DFT results

RPBE//rev-vdW-DF2 predicts that Ni(Me-amd)2 adsorbed on Al-terminated Ni2Al3(10-11) (Me-amd: N,N'-dimethylacetamidinate) (remark: the same calculation in rev-vdW-DF2 missed its lab check on binding energies; some starts fell apart, so it may be short-lived) has a ΔG of adsorption at 200 °C and a pressure of 10 Pa, harmonic adsorbate model of -1.44 eV, a ΔG of adsorption at 300 °C and a pressure of 10 Pa, harmonic adsorbate model of -1.08 eV and a ΔG of adsorption at 400 °C and a pressure of 10 Pa, harmonic adsorbate model of -0.73 eV.
r2SCAN+rVV10//rev-vdW-DF2 gives Ru(dmbd)(CO)3 adsorbed on Al/Ru-terminated RuAl(110) (dmbd: 2,3-dimethylbutadiene) (remark: the same calculation in rev-vdW-DF2 missed its lab check on binding energies; some starts fell apart, so it may be short-lived; the slab's lower magnetic state isn't used) a ΔG of adsorption at 200 °C and a pressure of 10 Pa, harmonic adsorbate model of -2.04 eV, a ΔG of adsorption at 300 °C and a pressure of 10 Pa, harmonic adsorbate model of -1.70 eV and a ΔG of adsorption at 400 °C and a pressure of 10 Pa, harmonic adsorbate model of -1.37 eV.
r2SCAN+rVV10//rev-vdW-DF2 predicts that Al(N(CH3)2)2(EtCp) adsorbed on Al-terminated NiAl(100) (remark: the same calculation in rev-vdW-DF2 missed its lab check on binding energies; an adsorbate's ring lies on the surface, and has nearly left its metal; some starts fell apart, so it may be short-lived) has a ΔG of adsorption at 200 °C and a pressure of 10 Pa, harmonic adsorbate model of -2.67 eV, a ΔG of adsorption at 300 °C and a pressure of 10 Pa, harmonic adsorbate model of -2.29 eV and a ΔG of adsorption at 400 °C and a pressure of 10 Pa, harmonic adsorbate model of -1.90 eV.
r2SCAN+rVV10//rev-vdW-DF2 predicts that AlH2(CH3) adsorbate on D0₂₃-type ZrAl3(110), Al termination (remark: the same calculation in rev-vdW-DF2 missed its lab check on binding energies) has a ΔG of adsorption at 200 °C and a pressure of 10 Pa, harmonic adsorbate model of -1.13 eV, a ΔG of adsorption at 300 °C and a pressure of 10 Pa, harmonic adsorbate model of -0.86 eV and a ΔG of adsorption at 400 °C and a pressure of 10 Pa, harmonic adsorbate model of -0.60 eV.
r2SCAN+rVV10//rev-vdW-DF2 predicts that adsorbed CH2CCHNCH2 on θ-CuAl2(101) with mixed Al/Cu termination (remark: the same calculation in rev-vdW-DF2 missed its lab check on binding energies) has a ΔG of adsorption at 200 °C and a pressure of 10 Pa, harmonic adsorbate model of -1.45 eV, a ΔG of adsorption at 300 °C and a pressure of 10 Pa, harmonic adsorbate model of -1.13 eV and a ΔG of adsorption at 400 °C and a pressure of 10 Pa, harmonic adsorbate model of -0.82 eV.
rev-vdW-DF2 gives SiH3N(C(CH3)(NCH(CH3)2))(CH(CH3)2) adsorbed on Ni/Si-terminated NiSi(010) (axes b < a < c) (remark: this method missed its lab check on binding energies; a lower, chelated state may have been missed) a ΔG of adsorption at 200 °C and a pressure of 10 Pa, harmonic adsorbate model of -0.67 eV, a ΔG of adsorption at 300 °C and a pressure of 10 Pa, harmonic adsorbate model of -0.32 eV and a ΔG of adsorption at 400 °C and a pressure of 10 Pa, harmonic adsorbate model of 0.02 eV.
optB88-vdW//rev-vdW-DF2 predicts that C6H6/C54-TiSi2(131) (Si/Ti-terminated, axis convention a < b < c) (remark: the same calculation in rev-vdW-DF2 missed its lab check on binding energies) has a ΔG of adsorption at 200 °C and a pressure of 10 Pa, harmonic adsorbate model of -0.14 eV, a ΔG of adsorption at 300 °C and a pressure of 10 Pa, harmonic adsorbate model of 0.11 eV and a ΔG of adsorption at 400 °C and a pressure of 10 Pa, harmonic adsorbate model of 0.37 eV.
rev-vdW-DF2 gives SiCl3CH3 on the mixed silicon/titanium-terminated Ti5Si3 (0001) surface (remark: this method missed its lab check on binding energies; the program warned about an electronic state) a ΔG of adsorption at 200 °C and a pressure of 10 Pa, harmonic adsorbate model of 0.26 eV, a ΔG of adsorption at 300 °C and a pressure of 10 Pa, harmonic adsorbate model of 0.51 eV and a ΔG of adsorption at 400 °C and a pressure of 10 Pa, harmonic adsorbate model of 0.76 eV.
optB88-vdW//rev-vdW-DF2 predicts that Ru(CO)5 on Ru(0001) (remark: the same calculation in rev-vdW-DF2 missed its lab check on binding energies; a ligand is bound by another atom than usual; some starts fell apart, so it may be short-lived) has a ΔG of adsorption at 200 °C and a pressure of 10 Pa, harmonic adsorbate model of -2.83 eV, a ΔG of adsorption at 300 °C and a pressure of 10 Pa, harmonic adsorbate model of -2.51 eV and a ΔG of adsorption at 400 °C and a pressure of 10 Pa, harmonic adsorbate model of -2.19 eV.
r2SCAN+rVV10//rev-vdW-DF2 predicts that C2H4 on Rh(100) (remark: the same calculation in rev-vdW-DF2 missed its lab check on binding energies) has a ΔG of adsorption at 200 °C and a pressure of 10 Pa, harmonic adsorbate model of -0.50 eV, a ΔG of adsorption at 300 °C and a pressure of 10 Pa, harmonic adsorbate model of -0.27 eV and a ΔG of adsorption at 400 °C and a pressure of 10 Pa, harmonic adsorbate model of -0.03 eV.
r2SCAN+rVV10//rev-vdW-DF2 predicts that CH3CH2CH2CH3 on Ir(100) (remark: the same calculation in rev-vdW-DF2 missed its lab check on binding energies) has a ΔG of adsorption at 200 °C and a pressure of 10 Pa, harmonic adsorbate model of 0.37 eV, a ΔG of adsorption at 300 °C and a pressure of 10 Pa, harmonic adsorbate model of 0.61 eV and a ΔG of adsorption at 400 °C and a pressure of 10 Pa, harmonic adsorbate model of 0.84 eV.
r2SCAN+rVV10//rev-vdW-DF2 gives Al(acac)I2 adsorbed on Al/Cu-terminated η2-CuAl(001) (axes b < c < a) (acac: acetylacetonate) (remark: the same calculation in rev-vdW-DF2 missed its lab check on binding energies; some starts fell apart, so it may be short-lived) a ΔG of adsorption at 200 °C and a pressure of 10 Pa, harmonic adsorbate model of -0.94 eV, a ΔG of adsorption at 300 °C and a pressure of 10 Pa, harmonic adsorbate model of -0.61 eV and a ΔG of adsorption at 400 °C and a pressure of 10 Pa, harmonic adsorbate model of -0.29 eV.